Be15Pd2Co [#156], spin-orbit: if heavy
functional: DFT (r2SCAN)
phonon-limited resistivity at 300 K along the best direction in r2SCAN, with any correction for spin-orbit coupling: 12.05 μΩ cm
ratio of the highest to the lowest resistivity by direction in r2SCAN, with any correction for spin-orbit coupling: 1.29
phonon-limited resistivity at 77 K by Ziman's formula in r2SCAN, with any correction for spin-orbit coupling: 0.55 μΩ cm
rise of the phonon-limited resistivity with temperature at 300 K: 0.515 % per K
Drude lifetime of the electrons at 300 K in r2SCAN, with any correction for spin-orbit coupling: 29.5 fs
plasma energy in r2SCAN, with any correction for spin-orbit coupling: 3.57 eV

PdNi5S4 [#5], spin-orbit: if heavy
functional: DFT (r2SCAN)
phonon-limited resistivity at 300 K along the best direction in r2SCAN, with any correction for spin-orbit coupling: 34.19 μΩ cm
ratio of the highest to the lowest resistivity by direction in r2SCAN, with any correction for spin-orbit coupling: 1.35
phonon-limited resistivity at 77 K by Ziman's formula: 4.43 μΩ cm
rise of the phonon-limited resistivity with temperature at 300 K in r2SCAN, with any correction for spin-orbit coupling: 0.390 % per K
Drude lifetime of the electrons at 300 K in r2SCAN, with any correction for spin-orbit coupling: 27.7 fs
plasma energy in r2SCAN, with any correction for spin-orbit coupling: 2.14 eV

Sc2MgB4N [R-3m], spin-orbit: if heavy
functional: DFT (r2SCAN)
phonon-limited resistivity at 300 K along the best direction in r2SCAN, with any correction for spin-orbit coupling: 13.54 μΩ cm
ratio of the highest to the lowest resistivity by direction in r2SCAN, with any correction for spin-orbit coupling: 2.15
phonon-limited resistivity at 77 K by Ziman's formula in r2SCAN, with any correction for spin-orbit coupling: 0.50 μΩ cm
rise of the phonon-limited resistivity with temperature at 300 K: 0.556 % per K
Drude lifetime of the electrons at 300 K in r2SCAN, with any correction for spin-orbit coupling: 23.4 fs
plasma energy in r2SCAN, with any correction for spin-orbit coupling: 3.56 eV

Ti3Sc2YB12 [#191], spin-orbit: if heavy
functional: DFT (r2SCAN)
phonon-limited resistivity at 300 K along the best direction in r2SCAN, with any correction for spin-orbit coupling: 7.45 μΩ cm
ratio of the highest to the lowest resistivity by direction in r2SCAN, with any correction for spin-orbit coupling: 1.39
phonon-limited resistivity at 77 K by Ziman's formula: 0.27 μΩ cm
rise of the phonon-limited resistivity with temperature at 300 K in r2SCAN, with any correction for spin-orbit coupling: 0.542 % per K
Drude lifetime of the electrons at 300 K in r2SCAN, with any correction for spin-orbit coupling: 22.5 fs
plasma energy in r2SCAN, with any correction for spin-orbit coupling: 5.14 eV

Ca4YScN4 [P3m1]
functional: DFT (r2SCAN)
phonon-limited resistivity at 300 K along the best direction in r2SCAN, with any correction for spin-orbit coupling: 5.77 μΩ cm
product of density and phonon-limited resistivity at 300 K: 26.5 μΩ cm g/cm³

AlTi3C2 [#194], spin-orbit: if heavy
functional: DFT (r2SCAN)
phonon-limited resistivity at 300 K along the best direction in r2SCAN, with any correction for spin-orbit coupling: 12.36 μΩ cm
ratio of the highest to the lowest resistivity by direction in r2SCAN, with any correction for spin-orbit coupling: 5.21
phonon-limited resistivity at 77 K by Ziman's formula: 1.03 μΩ cm
rise of the phonon-limited resistivity with temperature at 300 K in r2SCAN, with any correction for spin-orbit coupling: 0.457 % per K
Drude lifetime of the electrons at 300 K in r2SCAN, with any correction for spin-orbit coupling: 26.6 fs
plasma energy in r2SCAN, with any correction for spin-orbit coupling: 3.29 eV

Ni2CoSi6 [#71], spin-orbit: if heavy
functional: DFT (r2SCAN)
phonon-limited resistivity at 300 K along the best direction in r2SCAN, with any correction for spin-orbit coupling: 5.82 μΩ cm
ratio of the highest to the lowest resistivity by direction in r2SCAN, with any correction for spin-orbit coupling: 1.02
phonon-limited resistivity at 77 K by Ziman's formula in r2SCAN, with any correction for spin-orbit coupling: 0.49 μΩ cm
rise of the phonon-limited resistivity with temperature at 300 K in r2SCAN, with any correction for spin-orbit coupling: 0.427 % per K
Drude lifetime of the electrons at 300 K: 29.3 fs
plasma energy in r2SCAN: 5.32 eV

Al2PdRu [#123], spin-orbit: if heavy
functional: DFT (r2SCAN)
phonon-limited resistivity at 300 K along the best direction in r2SCAN, with any correction for spin-orbit coupling: 3.87 μΩ cm
ratio of the highest to the lowest resistivity by direction in r2SCAN, with any correction for spin-orbit coupling: 1.13
phonon-limited resistivity at 77 K by Ziman's formula in r2SCAN, with any correction for spin-orbit coupling: 0.43 μΩ cm
rise of the phonon-limited resistivity with temperature at 300 K in r2SCAN, with any correction for spin-orbit coupling: 0.398 % per K
Drude lifetime of the electrons at 300 K: 49.2 fs
plasma energy in r2SCAN: 4.97 eV

GaZn2Ni2 [#164], spin-orbit: if heavy
functional: DFT (r2SCAN)
phonon-limited resistivity at 300 K along the best direction in r2SCAN, with any correction for spin-orbit coupling: 10.02 μΩ cm
ratio of the highest to the lowest resistivity by direction in r2SCAN, with any correction for spin-orbit coupling: 1.27
phonon-limited resistivity at 77 K by Ziman's formula in r2SCAN, with any correction for spin-orbit coupling: 1.89 μΩ cm
rise of the phonon-limited resistivity with temperature at 300 K in r2SCAN, with any correction for spin-orbit coupling: 0.356 % per K
Drude lifetime of the electrons at 300 K in r2SCAN, with any correction for spin-orbit coupling: 10.3 fs
plasma energy in r2SCAN, with any correction for spin-orbit coupling: 6.65 eV

Sc4As3Se [#221], spin-orbit: if heavy
functional: DFT (r2SCAN)
phonon-limited resistivity at 300 K along the best direction in r2SCAN, with any correction for spin-orbit coupling: 18.18 μΩ cm
ratio of the highest to the lowest resistivity by direction in r2SCAN, with any correction for spin-orbit coupling: 1.00
phonon-limited resistivity at 77 K by Ziman's formula: 1.84 μΩ cm
rise of the phonon-limited resistivity with temperature at 300 K in r2SCAN, with any correction for spin-orbit coupling: 0.386 % per K
Drude lifetime of the electrons at 300 K in r2SCAN, with any correction for spin-orbit coupling: 19.8 fs
plasma energy in r2SCAN, with any correction for spin-orbit coupling: 3.69 eV

CoSrSi3 [#107], spin-orbit: if heavy
functional: DFT (r2SCAN)
phonon-limited resistivity at 300 K along the best direction in r2SCAN, with any correction for spin-orbit coupling: 23.38 μΩ cm
ratio of the highest to the lowest resistivity by direction in r2SCAN, with any correction for spin-orbit coupling: 1.39
phonon-limited resistivity at 77 K by Ziman's formula: 3.03 μΩ cm
rise of the phonon-limited resistivity with temperature at 300 K in r2SCAN, with any correction for spin-orbit coupling: 0.390 % per K
Drude lifetime of the electrons at 300 K in r2SCAN, with any correction for spin-orbit coupling: 11.1 fs
plasma energy in r2SCAN, with any correction for spin-orbit coupling: 3.92 eV

Cu2YSi2 [#139], spin-orbit: if heavy
functional: DFT (r2SCAN)
phonon-limited resistivity at 300 K along the best direction in r2SCAN, with any correction for spin-orbit coupling: 9.57 μΩ cm
ratio of the highest to the lowest resistivity by direction in r2SCAN, with any correction for spin-orbit coupling: 1.05
phonon-limited resistivity at 77 K by Ziman's formula in r2SCAN, with any correction for spin-orbit coupling: 1.24 μΩ cm
rise of the phonon-limited resistivity with temperature at 300 K in r2SCAN, with any correction for spin-orbit coupling: 0.389 % per K
Drude lifetime of the electrons at 300 K in r2SCAN, with any correction for spin-orbit coupling: 19.1 fs
plasma energy in r2SCAN, with any correction for spin-orbit coupling: 5.10 eV